monoclinic ZrNbTi6Si8 (space group P2/m), v_Ti× (site 4 of 4), 32-atom supercell, elemental reference states / GGA-PBEsol / defect formation energy 1.99 eV
monoclinic AuInSn (space group Cm), v_Au× (site 1 of 4), 36-atom supercell, elemental reference states / optB88-vdW (remark: doubtful: it includes the strain energy of another functional's geometry) / defect formation energy 0.46 eV
hexagonal ScMn6GaGe5 (space group P-6m2), v_Ge× (site 1 of 4), 39-atom supercell, elemental reference states / r²SCAN / defect formation energy 2.69 eV
Ti4CrCN4 (space group C2/m), neutral Ti vacancy (next to 2 C and 4 N), 30-atom cell, from the pure elements / r²SCAN (remark: not the ground state) / defect formation energy 4.43 eV
La5PdCu2 (space group Fmmm), neutral La-on-Cu antisite, 32-atom cell, from the pure elements / r²SCAN / defect formation energy 0.61 eV
orthorhombic LaTa2N4 (space group Cmcm), v_N× (next to 2 Ta), 42-atom supercell, elemental reference states / MACE-MPA-0 (machine-learned potential) / defect formation energy 2.66 eV
rhombohedral Sr2CuSi (space group R3m), v_Sr× (site 2 of 2), 28-atom supercell, elemental reference states / r²SCAN / defect formation energy 2.26 eV
monoclinic MgCdZnO3 (space group C2/m), Cd_Mg×, 36-atom supercell, elemental reference states / HSE / defect formation energy 3.45 eV
rhombohedral Sc4Pt2AgZn (space group R-3m), Sc_Pt×, 32-atom supercell, elemental reference states / HSE (remark: doubtful: it includes the strain energy of another functional's geometry) / defect formation energy 3.89 eV
orthorhombic W2Ir5Pt (space group Amm2), v_W× (site 1 of 2), 32-atom supercell, elemental reference states / DFT-LDA (remark: doubtful: it includes the strain energy of another functional's geometry) / defect formation energy 2.32 eV
monoclinic Mg5Zn3O8 (space group Pm), v_O× (site 2 of 8), 32-atom supercell, elemental reference states / r²SCAN / defect formation energy 5.84 eV
trigonal SrCaZn2Si2 (space group P-3m1), Zn_Si×, 24-atom supercell, elemental reference states / GGA-PBEsol / defect formation energy 1.04 eV
triclinic gadolinium digermanate (space group P1), v_Gd× (site 1 of 4), 44-atom supercell, elemental reference states / HSE (remark: doubtful: it includes the strain energy of another functional's geometry) / defect formation energy 15.45 eV
CdTiO3 (space group Pmc21), neutral O vacancy (site 3 of 4), 40-atom cell, from the pure elements / r²SCAN+D3(BJ)-ATM / defect formation energy 4.91 eV
tetragonal MoCo3Si5 (space group I-4m2), Co_i×, 36-atom supercell, elemental reference states / optPBE-vdW (remark: doubtful: it includes the strain energy of another functional's geometry) / defect formation energy -0.04 eV
trigonal In2Ga6Se7S (space group P3m1), v_Se× (site 3 of 7), 48-atom supercell, elemental reference states / HSE06+D3(BJ) (remark: doubtful: it includes the strain energy of another functional's geometry) / defect formation energy 3.52 eV